First-principles data

1. U2O4BrCl, sheet: DFT-HSE06 calculated band gap E_g 2.43 eV
2. TiTa₂Mo [Immm], Zr-on-Ta substitution, 1/18 substitution: r2SCAN+rVV10 (remark: doubtful: it includes the strain energy of another functional's geometry) substitution energy E_sub 0.54 eV
3. CsKLiSb [P2₁/m]: PBEsol+D3 (remark: doubtful: it includes the strain energy of another functional's geometry) E_f -0.57 eV per atom
4. (10-10) LaRuIn surface [P-62m], film 12.9 angstroms in thickness: HISS mean density of states in a window of roughly ±0.2 eV centred on E_F 0.409 states/eV per atom